Within DFT-PBE, CaMn$_2$PAs (No. 156) (at a pressure of 4 GPa) (remark: doubtful) is found to have a DOS within ~0.2 eV of E$_F$ of 0.421 states/eV per atom.

Within DFT-PBEsol, Li7TaAs4 (C2/c) is found to have a cell volume per atom of 18.4 Å³ per atom.

Within DFT (r2SCAN), Co$_3$NiSi$_8$ (No. 12) (ε_[010] = +0.5%, uniaxial) is found to have a DOS within ~0.4 eV of E$_F$ of 0.263 states/eV per atom, an E$_{strained}$ − E$_{unstrained}$ of 0.239 meV atom⁻¹ and a stress along the uniaxial loading direction (positive for tension) of 1.151 GPa.

Au$_3$CuSi$_4$ (No. 10) was studied in PET-MAD-S 1.6 (machine-learned potential), where its G$_{VRH}$ equals 28.44 GPa, its E$_{Hill}$ equals 79.15 GPa, its ν (Hill average) equals 0.392, its polycrystalline longitudinal sound velocity equals 4.107 km s⁻¹, its transverse elastic wave velocity in the polycrystal equals 1.732 km s⁻¹ and its elastic-constant Debye temperature T$_D$ equals 227.7 K.